DFT results

DD-PBE0 on HSE06 geometries run on 4H-SiC (space group P63mc), S on C's site next to a vacancy of Si, 4H polytype, charge -1, spin 1/2, on the hexagonal site of C and the quasi-cubic site of Si, about C1 symmetry, nucleus: C with 3 Si at 1.84 to 1.85 Å, with the most spin finished: A_iso(¹³C) = 96.8 MHz, ¹³C anisotropic hyperfine parameter b (A∥ = a + 2b) = 59.8 MHz, Voronoi spin population of the atom = 0.681 electrons
HSE run on diamond (C), substitutional Se impurity, charge -1, spin 1/2, about Cs symmetry, nucleus: C with 4 C at 1.52 to 1.56 Å, 2.56 Å from the atom with the most spin (remark: this charge is never the stable one; probably depends on the cell's size) finished: A_iso(¹³C) = 34.2 MHz, ¹³C anisotropic hyperfine parameter b (A∥ = a + 2b) = 0.53 MHz, Voronoi spin population of the atom = 0.014 electrons, site-projected net spin of s character (PAW sphere) = 0.004 electrons, PAW-sphere p spin population of the atom = -0.002 electrons